According to DFT (r2SCAN), the 12 O atoms (those within 4 Å of the defect) at an O vacancy (charge +2; the missing O was bonded to 3 Ga and 1 Zn; nearest metals Ga at 2.1 Å, Ga at 2.3 Å, Ga at 2.8 Å, Zn at 2.9 Å and Ga at 3.1 Å) in amorphous ternary oxide containing gallium and zinc in a mole ratio of 5 to 1 (remark: not checked against measurements; a learned potential made the glass; includes a lasting rearrangement of the glass; without the cell's charged background, about 0.2 eV higher per unit of positive charge) has an initial-state ⟨EB(defect) − EB(no defect)⟩ for the O 1s level of the same atoms of 0.34 eV.

According to PW6B95-D3(BJ)//ωB97X-D3(BJ), the gas-phase ligand exchange Ir(EtCp)(chd) + Al(CH3)3 → Ir(CH3)(chd) + Al(EtCp)(CH3)2 (chd: 1,3-cyclohexadiene) (remark: not checked against measurements) has a relative enthalpy ΔH of the singlet TS in step 2 of 2 at 298 K (separated reactants as zero) of 72.1 kJ/mol.

At the DFT (PBEsol) level, interstitial O at the Σ11 (113)[1-10] symmetric tilt grain boundary in fluorite CoSi2 (1.07 solute atoms per nm²) (remark: not checked against measurements) shows a minimum E_seg with respect to an equivalent bulk CoSi2 site (negative if bound) of -1.12 eV.

At the ωB97M-V//r2SCAN+rVV10 level, the reaction O-Hf(NMe2)3* → O-HfH(NMe2)2* + MeN=CH2 (β-hydride elimination; following O-H* + Hf(NMe2)4 → O-Hf(NMe2)3* + HNMe2; the grafted Hf is bonded to two O of the surface) on hydroxylated HfO2 (monoclinic) (-111), 2.3 terminal + 2.3 bridging OH/nm^2 (1.31 nm² cell) (remark: not checked against measurements) shows a ΔE to the non-interacting products (reaction energy) of 2.39 eV, an E_rxn to the isolated products, best site sampled of 2.41 eV, an E_rxn, adsorbed final state, no desorption of 1.57 eV and a ΔE_des of the gaseous product of 0.82 eV.

At the PBE0-D3(BJ)//ωB97X-D3(BJ) level, the gas-phase protolysis IrCp(CO)2 + HCOOH → Ir(HCOO)(CO)2 + CpH (remark: the same calculation in ωB97M-V missed its lab check on activation energies; part of the path wasn't followed, so the barrier may be higher) shows an enthalpic barrier at 298 K from infinitely separated reactants along the singlet reaction path of 81.8 kJ/mol.

According to optB88-vdW//rev-vdW-DF2, CH3CHCH* → CH3CCH* + H* on Ir(111) (remark: not checked against measurements) has a reaction energy with each species adsorbed separately of -0.39 eV.

At the ωB97M-V/SMD//B3LYP-D4 level, water-induced Ge–Si bond scission in aqueous GeH2(SiH3)-SiH3 (a molecular model of SiGe) (3 further explicit waters, in pure water, direct path with no adduct) (remark: this method missed its lab check; ωB97M-V's barriers for Ge and SiGe are far above those from measured etch rates) shows a Δ‡G at 25 °C (greatest increase from the reactants or any preceding local minimum) of 194.4 kJ/mol and a log10 of the Eyring rate constant per bond (s⁻¹) in pure water at 25 °C of -21.3.

At the DFT (r2SCAN) level, a Zn atom (bonded to 4 O; 3.46 Å from the defect) at an O vacancy holding one H (charge +1; as H on metal; the missing O was bonded to 1 Ga and 2 Zn; nearest metals Zn at 1.8 Å, Zn at 2.6 Å, Ga at 3.5 Å, Zn at 3.6 Å and Zn at 3.6 Å) in amorphous InGaZnO4 (remark: such values missed their lab check; a learned potential made the glass; includes a lasting rearrangement of the glass) shows a ⁶⁷Zn NMR quadrupolar coupling parameter C_Q of -24.6 MHz and an EFG asymmetry parameter η of 0.89.